At the RPBE on r2SCAN geometries level, manganese diffusing by the vacancy mechanism in AlSc in Pm-3m (substitutional on the Al site, paired with V_Al) (remark: the same calculation in r2SCAN missed its lab check; the whole cell distorts, so it may depend on the cell's size; an upper bound) shows an E_a for diffusion at constant c_v of 2.44 eV.

According to optB86b-vdW on r2SCAN geometries, iridium diffusing by the vacancy mechanism in ruthenium monosilicide in Pm-3m (substitutional on the Ru site, paired with V_Ru) (remark: the same calculation in r2SCAN missed its lab check; an upper bound) has an E_a for diffusion at constant c_v of 3.65 eV.

At the PBEsol on r2SCAN geometries level, palladium diffusing by the vacancy mechanism in gold dialuminide in Fm-3m (substitutional on the Al site, paired with V_Al) (remark: the same calculation in r2SCAN missed its lab check) shows an E_a for diffusion at constant c_v of 0.78 eV.

At the RPBE on r2SCAN geometries level, Sb migration by the vacancy mechanism in OsAl in Pm-3m (on Al's site, paired with a vacancy of Al) (remark: the same calculation in r2SCAN missed its lab check; an upper bound) shows an E_a for diffusion at constant c_v of 3.29 eV.

At the optB86b-vdW on r2SCAN geometries level, Nb migration by the vacancy mechanism in RhSi in Pnma (on Rh's site, paired with a vacancy of Rh, axes b < a < c) (remark: the same calculation in r2SCAN missed its lab check; may not be converged with the cell's size; an upper bound) shows an E_a for diffusion at constant c_v of 2.36 eV.

At the optB86b-vdW on r2SCAN geometries level, Sn migration by the vacancy mechanism in RhAl in Pm-3m (on Al's site, paired with a vacancy of Al) (remark: the same calculation in r2SCAN missed its lab check) shows an E_a for diffusion at constant c_v of 1.69 eV.

According to optB86b-vdW on r2SCAN geometries, potassium diffusing by the vacancy mechanism in nickel disilicide in Fm-3m (substitutional on the Si site, paired with V_Si) (remark: the same calculation in r2SCAN missed its lab check) has an E_a for diffusion at constant c_v of 0.37 eV.

At the PBEsol on r2SCAN geometries level, Ca migration by the vacancy mechanism in TaC in Fm-3m (on Ta's site, paired with a vacancy of Ta) (remark: the same calculation in r2SCAN missed its lab check; a saddle isn't fully relaxed) shows an E_a for diffusion at constant c_v of 5.85 eV.